DFT results

* a free-standing (100) film of 4 cation layers cut from antipolar orthorhombic (Pbca) Hf0.5Zr0.5O2, indexed on a 10.0 × 5.2 × 5.1 Å cell, Hf and Zr in alternate planes, bare: r2SCAN+rVV10 (remark: the same calculation in HSE06 missed its lab check; the k-mesh can miss a band edge) bulk-referenced ionization potential (average of the two surfaces) 7.83 eV